Crystal  Case  Theory  Remark  Result
OH on IrAl(110) with mixed Al/Ir termination  lateral cell area: 1.02 nm²  optB88-vdW//rev-vdW-DF2  not checked against measurements; lies above a mixture of thinner and denser layers in rev-vdW-DF2  mean formation energy per adsorbate (5.9 per nm², against H2O(g) and H2(g)) -0.67 eV; mean formation energy per adsorbate (7.8 per nm², against H2O(g) and H2(g)) -0.70 eV
Si(110)–SiO2 interface  O atom (bonded to 2 Si at 1.61 Å with an angle of 145°; 3.5 Å from the defect's centre; 5.0 Å into the amorphous SiO2 from the interface) at an O vacancy (charge 0; 3.4 Å into the amorphous SiO2 from the interface) in a stack  r2SCAN ΔSCF on HSE06 geometries  atoms' shifts narrowly missed their lab check; one small model of the interface  core-level O 1s binding-energy shift (relative to the mean line inside the amorphous SiO2 without the defect) -0.18 eV
amorphous Si3N4 with 4.3×10¹⁴ cm⁻² NH2 and 4.3×10¹⁴ cm⁻² NH  reaction RuCpEt(CO)2 → Ru(C5H5)Et(CO)* + CO (RuCpEt(CO)2 = dicarbonyl(cyclopentadienyl)(ethyl)ruthenium) at a full inhibitor layer of acetic acid (bound by AcOH + NH2* → C2H3O2* + NH3; 4.3 per nm²), less one molecule per cell,, supercell area 1.16 nm², p_gas = 10 Pa  transition-state theory on HSE06-D3(BJ)//r2SCAN+rVV10  not checked against measurements; an unconfirmed saddle; its edge-sharing tetrahedra may be unusually reactive; one patch of a glass that a learned potential made; the separated products may be too high; the slab has a lower form; with estimated vibrations  log10 of the net rate per site in s⁻¹, ignoring competing reactions (150 °C) -20.1; log10 of the net rate per site in s⁻¹, ignoring competing reactions (250 °C) -16.4; log10 of the net rate per site in s⁻¹, ignoring competing reactions (350 °C) -13.8
wurtzite gallium nitride  manganese at the gallium position, μ_tot(q = +2) = 2 μB, μ_tot(q = +1) = 3 μB  DD-r2SCAN  such barriers missed their lab check, and real ones can be far lower  Marcus capture barrier (electron capture at charge +2) 2.11 eV; classical capture barrier from the configuration-coordinate curves (hole capture at charge +1) 0.00 eV; Marcus capture barrier (hole capture at charge +1) 0.00 eV
P_Al at the Al3Sc(111)//Ti(0001) CSL interface  solute coverage 1 atom per 0.87 nm², 1:4 coincidence cell, 0° rotation, Ti strained -1.6% and -1.6%  r²SCAN  not checked against measurements; an idealized interface, with no sites tried inside the Ti; a lower structure may exist; a lower, rearranged form isn't counted; the conductor would break within itself first  free-surface segregation energy from a substitutional site in bulk Al3Sc (negative if bound) (solute on the Al3Sc fracture surface) -1.24 eV
clean copper (111) surface  reaction C4H9S* + NH3 → BuSH + NH2* at a full inhibitor layer of butanethiol (bound by BuSH → C4H9S* + ½ H2; 6.1 per nm²), supercell area 1.48 nm², p_gas = 10 Pa  transition-state theory on rev-vdW-DF2//r2SCAN+rVV10  r2SCAN+rVV10 missed its lab check on layers' densities and losses  Arrhenius activation energy of desorption of the gaseous product (250 °C) 0.61 eV; log10 of the rate constant of desorption of the gaseous product in s⁻¹ (250 °C) 12.4
Si on C's site near the interface of SiO2 on 4H-SiC(11-20)  6.8 Å into the 4H-SiC from interface 2, at a site bonded to 4 Si  HSE06  one site in one model; this method missed its lab check  effective correlation energy U (charge +1) 0.44 eV
the gas-phase ion-pair formation e⁻ + SiH2BrI → SiHBrI⁺ + H⁻ + e⁻  -  ωB97M-V//ωB97X-D3(BJ)  not checked against measurements  thermochemical threshold energy at 0 K 10.43 eV
t-Hf0.5Zr0.5O2:Sc (P42/nmc) with 6.25% Sc on the cation sublattice and 1.56% charge-compensating V_O on the O sublattice  film constrained in plane to the (001) net of the polar phase, biaxially strained by -2%, own lowest-energy orientation, alloy modeled by one Hf15Zr15Sc2O63 SQS  HSE06 on r2SCAN+rVV10 geometries  the same calculation in r2SCAN+rVV10 missed its lab check  energy relative to the polar Pca21 film 25.7 meV per formula unit
clean (100) surface of silicon with p(2×2) ordering of buckled dimers  Sn atom (in Cl2Sn; bonded to 2 Cl, and to Si of the surface) of reacted SnCl4 (split into Cl2Sn (on Si) and 2 × Cl (on Si)), adsorption density 0.85 nm⁻²  r2SCAN ΔSCF on r2SCAN+rVV10 geometries  its lab check passed, but had no case like this; its calibration, in a metal, may not carry over; other products may be lower; less sure, as electrons probably drifted into a level that the hole pulls down  core-level Sn 3d5/2 binding energy (from the vacuum level of the adsorbate-free surface, calibrated to one measured line) 491.81 eV
W(001)/o-Hf0.5Zr0.5O2/W(001) capacitor with an excess of 6.0 O/nm²  added O atom (bonded to 4 W at 1.95 to 2.12 Å; in the electrode's outer plane that the polarization points away from) at interstitial O (in the electrode's outer plane that the polarization points away from) in a stack  PBEsol ΔSCF on r2SCAN geometries  atoms' shifts narrowly missed their lab check; one small model of the interface; the stack has a lower, rebuilt form; the shift's zero is unsure by a few tenths of an eV  core-level O 1s binding-energy shift (relative to the mean line 3 to 5.5 Å from the metal in the orthorhombic Hf0.5Zr0.5O2 without the defect) 1.53 eV; initial-state part of the O 1s shift (relative to the mean line 3 to 5.5 Å from the metal in the orthorhombic Hf0.5Zr0.5O2 without the defect) 2.14 eV; final-state (screening) part of the O 1s shift (relative to the mean line 3 to 5.5 Å from the metal in the orthorhombic Hf0.5Zr0.5O2 without the defect) -0.61 eV
fluorinated bixbyite In2O3(111) at a bridging F coverage of 3.4 nm⁻²  etch step *InF2 + HF(g) → *InF2-F + H (on 1 O) (HF splitting its H-F bond), 1.78 nm² slab model  RPBE//r2SCAN+rVV10  not checked against measurements  adsorption energy before reaction (negative if bound) -0.55 eV; reaction energy (from the separated reactants to the product) -0.44 eV